First-principles data

According to PBEsol, Mg3Hg2ZnSe6 (#156) (remark: doubtful) has a Tr(κL)/3 at 300 K of 1.707 W/m·K, a phonon thermal conductivity κph in the plane normal to c at 300 K of 2.271 W/m·K, a c-axis κ_lat at 300 K of 0.578 W/m·K and a Tr(κL)/3 at 300 K with zero isotopic mass variance of 1.748 W/m·K. According to r2SCAN, Mg3ZnSe4 (#166) (at 7.5 GPa) has a Tr(κL)/3 at 300 K of 3.939 W/m·K, a phonon thermal conductivity κph in the plane normal to c at 300 K of 3.849 W/m·K, a c-axis κ_lat at 300 K of 4.120 W/m·K and a Tr(κL)/3 at 300 K with zero isotopic mass variance of 4.023 W/m·K.